- monoclinic V3Te4 (space group C2/m, monoclinic): r2SCAN, harmonic r2SCAN frequency of the lowest optical mode at Γ (negative values denote imaginary frequencies) -24 cm-1, highest zone-centre mode frequency from r²SCAN, neglecting LO–TO splitting 229 cm-1, r2SCAN frequency of the softest cell-doubling mode (imaginary shown as negative) -39 cm-1, frequency of the leading phonon instability in r²SCAN (negative, 0 if no mode is unstable) -39 cm-1, highest r2SCAN phonon frequency 229 cm-1
- Sr4As2O (space group I4/mmm), element: O: r2SCAN, harmonic r2SCAN frequency of the lowest optical mode at Γ (negative values denote imaginary frequencies) 49 cm-1, highest zone-centre mode frequency from r²SCAN, neglecting LO–TO splitting 357 cm-1, r2SCAN frequency of the softest cell-doubling mode (imaginary shown as negative) 16 cm-1, frequency of the leading phonon instability in r²SCAN (negative, 0 if no mode is unstable) 0 cm-1, highest r2SCAN phonon frequency 451 cm-1, first moment of the normalized r2SCAN phonon density of states 139 cm-1
- Sb2AsS2 (space group C2/m): r2SCAN+rVV10, harmonic r2SCAN frequency of the lowest optical mode at Γ (negative values denote imaginary frequencies) 26 cm-1, highest zone-centre mode frequency from r²SCAN, neglecting LO–TO splitting 328 cm-1, r2SCAN frequency of the softest cell-doubling mode (imaginary shown as negative) -20 cm-1, frequency of the leading phonon instability in r²SCAN (negative, 0 if no mode is unstable) -20 cm-1, highest r2SCAN phonon frequency 354 cm-1
- cubic Nd6TbTe8 (space group Fm-3m, cubic): r2SCAN, harmonic r2SCAN frequency of the lowest optical mode at Γ (negative values denote imaginary frequencies) 28 cm-1, highest zone-centre mode frequency from r²SCAN, neglecting LO–TO splitting 150 cm-1, r2SCAN frequency of the softest cell-doubling mode (imaginary shown as negative) 31 cm-1, frequency of the leading phonon instability in r²SCAN (negative, 0 if no mode is unstable) 0 cm-1, highest r2SCAN phonon frequency 152 cm-1, first moment of the normalized r2SCAN phonon density of states 97 cm-1
- monoclinic Al2Si2O7 (space group C2/c, monoclinic): r2SCAN, harmonic r2SCAN frequency of the lowest optical mode at Γ (negative values denote imaginary frequencies) 130 cm-1, highest zone-centre mode frequency from r²SCAN, neglecting LO–TO splitting 1130 cm-1, r2SCAN frequency of the softest cell-doubling mode (imaginary shown as negative) 97 cm-1, frequency of the leading phonon instability in r²SCAN (negative, 0 if no mode is unstable) 0 cm-1, highest r2SCAN phonon frequency 1182 cm-1, first moment of the normalized r2SCAN phonon density of states 539 cm-1
- orthorhombic Y2TiO5 (space group Pnma, orthorhombic): r2SCAN, harmonic r2SCAN frequency of the lowest optical mode at Γ (negative values denote imaginary frequencies) 88 cm-1, highest zone-centre mode frequency from r²SCAN, neglecting LO–TO splitting 681 cm-1, r2SCAN frequency of the softest cell-doubling mode (imaginary shown as negative) 63 cm-1, frequency of the leading phonon instability in r²SCAN (negative, 0 if no mode is unstable) 0 cm-1, highest r2SCAN phonon frequency 699 cm-1, first moment of the normalized r2SCAN phonon density of states 353 cm-1
- tetragonal Ga2MoO6 (space group P42/mnm, tetragonal): r2SCAN, harmonic r2SCAN frequency of the lowest optical mode at Γ (negative values denote imaginary frequencies) 25 cm-1, highest zone-centre mode frequency from r²SCAN, neglecting LO–TO splitting 842 cm-1, r2SCAN frequency of the softest cell-doubling mode (imaginary shown as negative) 6 cm-1, frequency of the leading phonon instability in r²SCAN (negative, 0 if no mode is unstable) 0 cm-1, highest r2SCAN phonon frequency 842 cm-1, first moment of the normalized r2SCAN phonon density of states 381 cm-1
- tetragonal MgZrN2 (space group I41/amd, tetragonal): r2SCAN, harmonic r2SCAN frequency of the lowest optical mode at Γ (negative values denote imaginary frequencies) 175 cm-1, highest zone-centre mode frequency from r²SCAN, neglecting LO–TO splitting 557 cm-1, r2SCAN frequency of the softest cell-doubling mode (imaginary shown as negative) 104 cm-1, frequency of the leading phonon instability in r²SCAN (negative, 0 if no mode is unstable) 0 cm-1, highest r2SCAN phonon frequency 731 cm-1, first moment of the normalized r2SCAN phonon density of states 366 cm-1
- tetragonal Y4S5 (space group I4/m, tetragonal): r2SCAN+rVV10, harmonic r2SCAN frequency of the lowest optical mode at Γ (negative values denote imaginary frequencies) 114 cm-1, highest zone-centre mode frequency from r²SCAN, neglecting LO–TO splitting 304 cm-1, r2SCAN frequency of the softest cell-doubling mode (imaginary shown as negative) 63 cm-1, frequency of the leading phonon instability in r²SCAN (negative, 0 if no mode is unstable) 0 cm-1, highest r2SCAN phonon frequency 320 cm-1, first moment of the normalized r2SCAN phonon density of states 202 cm-1
- cubic Mg3Ga (space group Pm-3m, cubic): r2SCAN, harmonic r2SCAN frequency of the lowest optical mode at Γ (negative values denote imaginary frequencies) 138 cm-1, highest zone-centre mode frequency from r²SCAN, neglecting LO–TO splitting 285 cm-1, r2SCAN frequency of the softest cell-doubling mode (imaginary shown as negative) 40 cm-1, frequency of the leading phonon instability in r²SCAN (negative, 0 if no mode is unstable) 0 cm-1, highest r2SCAN phonon frequency 324 cm-1, first moment of the normalized r2SCAN phonon density of states 168 cm-1
- orthorhombic TiGeO4 (space group Cmmm, orthorhombic): r2SCAN, harmonic r2SCAN frequency of the lowest optical mode at Γ (negative values denote imaginary frequencies) 117 cm-1, highest zone-centre mode frequency from r²SCAN, neglecting LO–TO splitting 826 cm-1, r2SCAN frequency of the softest cell-doubling mode (imaginary shown as negative) 100 cm-1, frequency of the leading phonon instability in r²SCAN (negative, 0 if no mode is unstable) 0 cm-1, highest r2SCAN phonon frequency 844 cm-1, first moment of the normalized r2SCAN phonon density of states 417 cm-1
- RuTa2O7F (space group Cmmm): harmonic phonons (r2SCAN, with PBEsol+U's Born charges) r2SCAN frequency of the lowest optical mode at Γ (negative values denote imaginary frequencies) 72 cm-1, highest zone-centre mode frequency from r²SCAN, neglecting LO–TO splitting 831 cm-1, r2SCAN frequency of the softest cell-doubling mode (imaginary shown as negative) 39 cm-1, frequency of the leading phonon instability in r²SCAN (negative, 0 if no mode is unstable) 0 cm-1, highest r2SCAN phonon frequency 1000 cm-1, first moment of the normalized r2SCAN phonon density of states 378 cm-1
- orthorhombic Y4ZnS2 (space group Cmcm, orthorhombic): r2SCAN, harmonic r2SCAN frequency of the lowest optical mode at Γ (negative values denote imaginary frequencies) 32 cm-1, highest zone-centre mode frequency from r²SCAN, neglecting LO–TO splitting 301 cm-1, r2SCAN frequency of the softest cell-doubling mode (imaginary shown as negative) 23 cm-1, frequency of the leading phonon instability in r²SCAN (negative, 0 if no mode is unstable) 0 cm-1, highest r2SCAN phonon frequency 303 cm-1, first moment of the normalized r2SCAN phonon density of states 168 cm-1
- orthorhombic YInS3 (space group P212121, orthorhombic), element: In: r2SCAN, harmonic r2SCAN frequency of the lowest optical mode at Γ (negative values denote imaginary frequencies) 53 cm-1, highest zone-centre mode frequency from r²SCAN, neglecting LO–TO splitting 329 cm-1, r2SCAN frequency of the softest cell-doubling mode (imaginary shown as negative) 39 cm-1, frequency of the leading phonon instability in r²SCAN (negative, 0 if no mode is unstable) 0 cm-1, highest r2SCAN phonon frequency 353 cm-1, first moment of the normalized r2SCAN phonon density of states 186 cm-1
- monoclinic SrGaTaO5 (space group C2/c, monoclinic): r2SCAN, harmonic r2SCAN frequency of the lowest optical mode at Γ (negative values denote imaginary frequencies) 65 cm-1, highest zone-centre mode frequency from r²SCAN, neglecting LO–TO splitting 913 cm-1, r2SCAN frequency of the softest cell-doubling mode (imaginary shown as negative) 36 cm-1, frequency of the leading phonon instability in r²SCAN (negative, 0 if no mode is unstable) 0 cm-1, highest r2SCAN phonon frequency 913 cm-1, first moment of the normalized r2SCAN phonon density of states 350 cm-1
- Ba4Ce2In2O11 (space group Pm): r2SCAN, harmonic r2SCAN frequency of the lowest optical mode at Γ (negative values denote imaginary frequencies) 35 cm-1, highest zone-centre mode frequency from r²SCAN, neglecting LO–TO splitting 688 cm-1, r2SCAN frequency of the softest cell-doubling mode (imaginary shown as negative) -35 cm-1, frequency of the leading phonon instability in r²SCAN (negative, 0 if no mode is unstable) -35 cm-1, highest r2SCAN phonon frequency 697 cm-1